First-principles data

* aluminum nitride, oxygen-on-nitrogen substitution adjacent to a zinc-on-aluminum substitution, charge +1, spin 1/2, about Cs symmetry, nucleus: N with 3 Al at 1.86 to 1.90 Å and 1 Zn at 1.92 Å, 3.26 Å from the atom with the most spin, mean of 2 alike: HSE06 local p-channel spin population (PAW-sphere projection) 0.071 electrons